an O vacancy near the interface of amorphous Al2O3 on amorphous InGaZnO4, 3.9 Å into the amorphous InGaZnO4 from interface 2, at a site bonded to 3 Ga + 1 Zn by TASK (remark: one site in one model; one charge is only metastable; the glass itself may hold the carrier; not converged with the cell's size; an unsure charge correction; a lower structure may be missing; the same calculation in HSE06 missed its lab check) → (+2/+1) charge transition level above the a-InGaZnO<sub>4</sub> VBM 3.08 eV, (+2/0) charge transition level above the a-InGaZnO<sub>4</sub> VBM 2.53 eV